{"formula": "Cu1 La2 Ni1 Si4", "sg": "Amm2", "case": "neutral Cu antisite on the Si site (site 1 of 4), 32-atom simulation cell, with respect to the elemental phases", "xc": "r2SCAN+rVV10", "formation energy [eV]": 1.11}
{"formula": "Sc2IrO6", "sg": "P42/mnm", "case": "neutral O vacancy (site 1 of 2), 36-atom cell", "xc": "PBEsol", "density of states within about 0.4 eV of the Fermi level [states/eV per atom]": 0.626}
{"formula": "gamma-lithium iron(III) oxide", "case": "(001) slab, 6.1 Å slab", "xc": "r2SCAN+rVV10", "work function [eV]": 4.54}
{"formula": "Ge4 La2 Rh1 Ru3", "sg": "P-4m2", "case": "neutral Ge vacancy (next to 1 Ge, 2 Rh and 2 Ru), 30 atoms per supercell", "xc": "r2SCAN", "density of states within about 0.4 eV of the Fermi level [states/eV per atom]": 0.528}
{"formula": "Al3 Ir1", "sg": "P6_3/mmc", "case": "(0001) slab, 11.6 Å slab", "xc": "r2SCAN+rVV10", "remark": "doubtful: it includes the strain energy of another functional's geometry", "surface energy [J/m2]": 1.72}
{"formula": "Cd1 Cu2 Se3 Si1 Te1", "sg": "Cm", "case": "(010) slab, 8.2 Å slab", "xc": "PBEsol", "electron affinity [eV]": 3.98}
{"formula": "ordered Ge0.25Si0.75", "sg": "Pm", "case": "Sb incorporated on the Ge sublattice (next to 3 Ge and 1 Si), 1 of 8 replaced", "xc": "HSE06", "computed widest gap near the Fermi level [eV]": 0.556, "computed gap between filled and empty levels [eV]": 0.000}
{"formula": "Si7 Sn5", "sg": "Pmm2", "case": "neutral Si vacancy (site 5 of 7), Sn-rich limit, 24-atom supercell", "xc": "PET-OMat-S (machine-learned potential)", "formation energy [eV]": 2.27}
{"formula": "Co2 Mn1 Ta1", "sg": "Fm-3m", "xc": "PBEsol", "lowest optical phonon at the zone centre (negative if imaginary) [cm⁻¹]": 198.7}
{"formula": "Al1 Bi2 La1 O6", "sg": "R3", "case": "Sc incorporated on the La sublattice, 1 of 4 replaced", "xc": "HSE06", "computed widest gap near the Fermi level [eV]": 4.024, "computed gap between filled and empty levels [eV]": 4.024}
{"formula": "B1 Ba1 S3", "sg": "P1", "case": "Y incorporated on the Ba sublattice (10-fold site), 1 of 6 replaced", "xc": "RS-DDH", "computed widest gap near the Fermi level [eV]": 1.942, "computed gap between filled and empty levels [eV]": 0.985, "net spin moment of the cell [μB]": 1, "largest spin moment on one atom [μB]": 0.114}
{"formula": "cadmium diarsenide", "sg": "I4_122", "case": "Cr incorporated on the Cd sublattice, 1 of 16 replaced", "xc": "MACE-MPA-0 (machine-learned potential)", "substitution energy [eV]": 1.13}
{"formula": "ordered CuIn0.5Al0.5O2", "sg": "Pmma", "case": "neutral Cu antisite on the In site, 32 atoms per supercell", "xc": "r2SCAN", "mean outward shift of the defect site's first shell of neighbours [Å]": -0.048, "largest shift of a host atom [Å]": 0.107}
{"formula": "ordered Cs0.5K0.5MgSb", "sg": "P4mm", "case": "neutral native Cs interstitial, 24-atom simulation cell, with respect to the elemental phases", "xc": "HSE06", "remark": "doubtful: it includes the strain energy of another functional's geometry", "formation energy [eV]": 2.47}
{"formula": "SrZnO2", "sg": "Pnma", "case": "(010) surface, 5.0 Å film", "xc": "r2SCAN", "surface energy [J/m2]": 1.56}
{"formula": "Be3ZnTe4", "sg": "P-43m", "xc": "PBEsol", "bulk modulus [GPa]": 58}